First-principles data

When the band of the O-H stretch of weakly hydrogen-bonded OH bonded to Si (the lower in wavenumber of 2 such; one mode per cell) at the reacting site before the step O-HfBr3* + NH3 → O-HfBr2(NH2)* + HBr (earlier: HfBr4 binds at O-H and loses Br as HBr) on OH-terminated α-cristobalite SiO2(101) with 4.9 single Si-OH groups per nm² (lateral cell size 1.6 nm²) is calculated with PBEsol (remark: such values missed their lab check in r2SCAN+rVV10), the harm. freq. is 3428 cm-1.